DFT results

Within r2SCAN+rVV10, a freestanding (111)-oriented HfO2 thin film 5 cation layers thick, cut from the ferroelectric orthorhombic Pca2_1 phase (polar c axis, 45 Å² surface cell with 1 H2O adsorbed per face and 1 H⁺ moved from the P+ face to the P− face) (remark: not checked against measurements) is found to have a mean Bader charge of the cations in cation layer 1 from the face the polarization points toward of 2.64 e, a mean Bader charge of the cations in cation layer 2 from the face the polarization points toward of 2.66 e, a mean Bader charge of the cations in cation layer 3 from the face the polarization points toward of 2.67 e, a mean Bader charge of the cations in cation layer 4 from the face the polarization points toward of 2.67 e and a mean Bader charge of the cations in cation layer 5 from the face the polarization points toward of 2.65 e.
Within scalar-relativistic MP2, an isolated system of one neutral cadmium atom and one neutral platinum atom (head-on impact, CM-frame energies, lowest electronic state obtained) (remark: not checked against measurements; lacks spin-orbit coupling, which matters here) is found to have a distance of closest approach at 1 eV of 1.989 angstrom, a distance of closest approach at 3 eV of 1.896 angstrom, a distance of closest approach at 10 eV of 1.726 angstrom, a distance of closest approach at 30 eV of 1.514 angstrom and a distance of closest approach at 100 eV of 1.247 angstrom.
the gas-phase reaction Pb(NEt2)2 → PbH(NEt2) + EtN=CHMe was studied in ωB97M(2)//PBE0-D3(BJ) (remark: not checked against measurements), where its enthalpy of reaction at 298 K equals 85.4 kJ/mol.
Within PBEsol on r2SCAN geometries, W on Mo's site at the stacking fault on (110) in MoSi2 (I4/mmm) (with a shift of 1/4[1-11]) (remark: not checked against measurements) is found to have an E_seg at the site nearest the fault plane, negative for binding of 0.064 eV and a minimum segregation energy among sites near the fault, negative if attractive of 0.001 eV.
Within LDA, a rutile TiO2 supercell (8 formula units) with 1 Sc and 1 Sb substituting for Ti atoms (lowest arrangement found, stress-free, space group C2/m, the ideal rutile cell's axes a ≤ b, single domain at 0 K and fixed strain) (remark: the same calculation in r2SCAN+rVV10 missed its lab check; undoped rutile TiO2 comes out much too soft) is found to have an avg. static dielectric constant κ of 104, a zero-frequency relative permittivity along a of 74.5, a static dielectric tensor component ε_bb of 74.5 and a static relative permittivity along the c axis of 162.
Within RPBE//r2SCAN+rVV10, the reaction Cl* + H* → HCl(g) (recombinative desorption) at two top atoms that surface each other across a trough (Si-Cl and Ge-H) on otherwise H-passivated Si(110) surface (A = 1.25 nm² per surface cell) (remark: not checked against measurements) is found to have a net reaction energy to the desorbed, separated products of 2.29 eV, a ΔE_rxn (adsorbed products, before desorption) of 2.32 eV and an energy needed to release the adsorbed product into the gas phase of -0.03 eV.
Within ωB97X-D3(BJ), an intermediate in the gas-phase ligand-exchange reaction Al(CH3)2Cl + Zn(C2H5)2 → Al(C2H5)(CH3)2 + Zn(C2H5)Cl (singlet state, old and new bonds both present) is found to have a ΔS with respect to the free reactants at 298 K and 1 bar of -177.9 J/(mol K) and a Hirshfeld fragment charge (first reactant) of -0.18 e.
polar orthorhombic (Pca21) HfO2 with Sn on 6.25% of the cation sites (single-domain (111) epitaxial film at +2% in-plane biaxial strain, single Hf30Sn2O64 SQS, 1 ∥ long axis, 3 ∥ polarization defined relative to the fluorite phase) was studied in r2SCAN+rVV10 (remark: not checked against measurements), where its elastic tensor component C11 equals 256 GPa, its elastic tensor component C22 equals 383 GPa, its elastic tensor component C33 equals 377 GPa, its elastic tensor component C23 equals 108 GPa, its elastic tensor component C13 equals 51 GPa and its elastic tensor component C12 equals 87 GPa.
the reaction RuO4* → RuO3* + O* on Al-terminated RuAl(100) precovered with 6.5 CH3 per nm² (in-plane cell area 1.07 nm²) was studied in RPBE//rev-vdW-DF2 (remark: the barrier may be too high, as the path starts above the reactants' lowest state; the saddle has no imaginary mode on a rigid slab; the layer rearranges into a higher form than its reference, and a lower one may exist), where its apparent activation barrier, referenced to the gas-phase reactant equals -2.44 eV and its transition-state energy relative to that on the clean surface, both referenced to the gas phase equals 3.07 eV.
Within DD-PBE0 on HSE06 geometries, C_Si in β-Si3N4 (charge +1, spin 1/2, about Cs symmetry, nucleus: C with 3 N at 1.37 to 1.40 Å, part of the defect, 2.51 Å from the atom with the most spin) is found to have a ¹³C isotropic hyperfine parameter a_iso of 0.30 MHz, an anisotropic ¹³C HFC A_aniso (A∥ = A_iso + 2A_aniso) of 0.84 MHz and an integrated spin magnetization in the atom's Voronoi volume of -0.001 electrons.
Within r2SCAN-D4/SMD//B3LYP-D4, the aqueous cleavage of the Si-Si bond of SiF-Si at a corner of a ten-atom cage cut from silicon and capped with H, as on a (111) face (a cluster model of silicon) by water (3 further explicit waters, in pure water, associative path) (remark: this method missed its lab check; a lower path may exist) is found to have a Gibbs free energy barrier at 25 °C (largest rise from the reactants or any preceding minimum) of 101.9 kJ/mol and a lg(k/s⁻¹) per bond from Eyring theory in pure H2O at 25 °C of -5.1.
anion bond dissociation (CrO⁻ → O + Cr⁻, gas phase) was studied in ωB97M-V//ωB97X-D3(BJ) (remark: not checked against measurements; a ground state's spin is unsure), where its dissociation energy D_0 equals 4.82 eV.
Within RPBE//rev-vdW-DF2, AlHCl adsorbed on Co(0001) (remark: the same calculation in rev-vdW-DF2 missed its lab check) is found to have a formation energy from bulk Al and gaseous HCl of -1.31 eV.
Within HSE06-D3(BJ)//r2SCAN+rVV10, the reaction SiMe3(NMe2) → SiC5H15N(H)* (in which the surface's O-H bond parts, with what it took from the surface in brackets; SiMe3(NMe2) = (dimethylamino)trimethylsilane) on GaN(0001) with three OH and one H2O per four surface Ga atoms (A = 1.05 nm² per cell) (remark: not checked against measurements; the polar slab has an unscreened field; the slab has a lower form) is found to have an energy change of reaction from isolated reactants to adsorbed products of -0.86 eV.
potassium interstitial in amorphous ZrO2 (in the +1 charge state, mean over the most stable site of each cell) was studied in r2SCAN (remark: this method missed its lab check; a learned potential made the glass), where its NN distance around K equals 2.43 angstrom.
the GeH(GeH3)2-H + HO2⁻ reaction (aqueous Ge–H oxidation, Ge cluster model) (no further explicit waters, etchant at 1 mol/L, one-step oxidation) was studied in PBE0-D3(BJ)/SMD//B3LYP-D4 (remark: this method missed its lab check; with so few waters the separated reactants lie too high, so the etchant seems too reactive), where its reactant-complex free energy at 25 °C, referenced to the free reactants equals 25.2 kJ/mol, its relative free energy of the TS (Ge-H and O-O cleavage with Ge-O and H-O formation, separated reactants = 0, 25 °C) equals 84.7 kJ/mol and its relative free energy of the product complex (PC) at 25 °C, with the sum of the isolated reactants set to zero equals -342.9 kJ/mol.